Calculated properties

Q: What does WC give for BeTe₂Zn (space group I-42d)?
A: The hole mass (harmonic mean over directions) is 0.249 m_e.

Task: estimate the r2SCAN+D3(BJ) result for Cs₂HgSnTe₄ (space group I-42m).
Answer: hole mass (harmonic mean over directions) 0.570 m_e

Task: estimate the r²SCAN result for Br₃Cl₃LiRbSn (space group P1) (remark: doubtful).
Answer: hole mass (harmonic mean over directions) 3.200 m_e

Q: What does LDA (VWN) give for a sheet of GeSe (space group R-3m) (2 layers)?
A: The hole mass (harmonic mean over directions) is 0.241 m_e.

Q: What does r²SCAN give for BiIn3S6 (space group P21/m)?
A: The hole mass (harmonic mean over directions) is 3.372 m_e.

Q: What does vdW-DF3-opt2 give for O₁₀P₂TaV (space group P4mm)?
A: The hole mass (harmonic mean over directions) is 1.767 m_e.

Task: estimate the r²SCAN result for CaCdO₄SnZn (space group Pm).
Answer: hole mass (harmonic mean over directions) 1.110 m_e

Task: estimate the r²SCAN result for BeGeMgP₄Pb (space group I-4).
Answer: hole mass (harmonic mean over directions) 0.237 m_e, shear modulus (Hill average) 40.59 GPa, Young's modulus (Hill average) 102.2 GPa, elastic constant C11 109.2 GPa, elastic constant C12 51.38 GPa and elastic constant C13 52.68 GPa

Task: estimate the HSE result for HgMg₂S₄Zn (space group I-42m).
Answer: hole mass (harmonic mean over directions) 0.498 m_e

Task: estimate the optB88-vdW result for Ca2Bi2SbPO8 (space group Cm) (remark: doubtful).
Answer: hole mass (harmonic mean over directions) 2.655 m_e

Task: estimate the r2SCAN+rVV10 result for SSb₆Te₈ (space group Cm).
Answer: hole mass (harmonic mean over directions) 0.169 m_e

Task: estimate the mBJ result for InGaTeS5 (space group P1) (remark: doubtful).
Answer: hole mass (harmonic mean over directions) 7.518 m_e

Task: estimate the optB88-vdW result for MnO₈Pt₃ (space group R-3m) (remark: not the ground state).
Answer: hole mass (harmonic mean over directions) 6.768 m_e and largest spin moment on one atom 2.739 μB

Task: estimate the DFT-LDA result for Be₃S₂Se (space group C2/m).
Answer: hole mass (harmonic mean over directions) 0.722 m_e and energy of mixing from BeSe and BeS in the P-3m1 structure 2.171 meV/atom

Q: What does GGA-PBEsol give for C₃N₆Sc₂ (space group C2/m)?
A: The hole mass (harmonic mean over directions) is 1.118 m_e, the shear modulus (Hill average) is 57.35 GPa, the Young's modulus (Hill average) is 149.3 GPa, the highest zone-centre vibration of the computed cell is 2105 cm⁻¹, the Poisson's ratio (Hill average) is 0.301 and the longitudinal speed of sound in a polycrystal is 8.267 km/s.

Task: estimate the DFT-LDA result for a 2D sheet of CaClSTl (space group R3m) (number of layers: 1).
Answer: hole mass (harmonic mean over directions) 5.081 m_e

Q: What does DFT-LDA give for Hf₂S₃Se (space group P2₁/m)?
A: The hole mass (harmonic mean over directions) is 0.291 m_e.

Q: What does rVV10 give for a 2D sheet of BrINbSe₂ (space group P-1) (number of layers: 1) (remark: doubtful)?
A: The hole mass (harmonic mean over directions) is 1.509 m_e.

Task: estimate the r²SCAN result for Mo2OsTe4 (space group P-1).
Answer: hole mass (harmonic mean over directions) 0.562 m_e

Task: estimate the r2SCAN+D4 result for PRbZn (space group P6₃/mmc).
Answer: hole mass (harmonic mean over directions) 0.218 m_e

Task: estimate the r²SCAN result for CaCl₂Cs₂I₂ (space group I4/mmm).
Answer: hole mass (harmonic mean over directions) 1.309 m_e

Task: estimate the r2SCAN+D3(BJ) result for a 2D sheet of BaO₅Se₂ (space group C2/c) (2L).
Answer: hole mass (harmonic mean over directions) 3.437 m_e

Task: estimate the MGGAC result for BaSr3O8 (space group Pmm2).
Answer: hole mass (harmonic mean over directions) 2.303 m_e and median energy of the optical transitions 10.63 eV

Task: estimate the r2SCAN+rVV10 result for HfS₆SnTi (space group Cm).
Answer: hole mass (harmonic mean over directions) 0.889 m_e